With DFT-r2SCAN, we obtain for the (11-20) surface of Hg4Se2Te3Zn (space group R3m) (8.9 Å film) a conduction band minimum below the vacuum level of 4.3 eV.
With r²SCAN+D3(BJ), we obtain for a sheet of SnTeS4 (space group P2/m) (4 layers) a conduction band minimum below the vacuum level of 5.2 eV.
Calculations on the (11-20) surface of AcNaPo2 (space group R-3m) (4.8 Å film) with DFT-PBEsol yield a conduction band minimum below the vacuum level of 2.9 eV.
Calculations on the (100) surface of Cd2SSe (space group Pmmn) (3.9 Å film) with rMS-RPBEl yield a conduction band minimum below the vacuum level of 3.9 eV.
Calculations on the (11-20) surface of Ca2MgS3 (space group P-3m1) (9.7 Å film) with DFT-HSE06 yield a conduction band minimum below the vacuum level of 2.0 eV.
Calculations on the (0001) surface of MgNiO3 (space group R-3) (13.5 Å film) with DFT-r2SCAN yield a conduction band minimum below the vacuum level of 6.5 eV.
With HISS+SOC, we obtain for a sheet of AuTlBr4 (space group C2/m) (4 layers) a conduction band minimum below the vacuum level of 5.7 eV.
With TASK, we obtain for a sheet of SnAt2 (space group P63mc) (3 layers) a conduction band minimum below the vacuum level of 3.1 eV.
Calculations on the (101) surface of BaCaPb (space group P4/nmm) (13.3 Å film) with r²SCAN+rVV10 yield a conduction band minimum below the vacuum level of 3.8 eV.
Calculations on the (11-20) surface of Cd4Se5Zn (space group R3m) (8.5 Å film) with r²SCAN+D3(BJ) yield a conduction band minimum below the vacuum level of 4.1 eV.
With DFT-r2SCAN, we obtain for the (100) surface of rutile lead(IV) oxide (12.5 Å film) a conduction band minimum below the vacuum level of 7.5 eV.
Calculations on the (110) surface of Ag3KTe2 (space group C2/m) (13.0 Å film) with PBEsol+D3(BJ) yield a conduction band minimum below the vacuum level of 3.3 eV.
With DFT-HSE06, we obtain for the (111) surface of ceria (cerium(IV) oxide) (space group Fm-3m) (6.2 Å film) a conduction band minimum below the vacuum level of 3.6 eV. When CeO2 (Fm-3m) is measured, the electron affinity is 4 eV (from conduction band minimum versus vacuum).
Calculations on the (10-11) surface of YCr2O6 (space group P-31m) (12.7 Å film) with HSE12s yield a conduction band minimum below the vacuum level of 5.1 eV.
Calculations on a two-dimensional (2D) nanosheet of 3R-tungsten disulphide (space group R3m) (1 layer) with DFT (LDA) yield a conduction band minimum below the vacuum level of 4.1 eV.
With MS1, we obtain for the (010) surface of monoclinic O6SbScSr2 (11.4 Å film) a conduction band minimum below the vacuum level of 3.2 eV.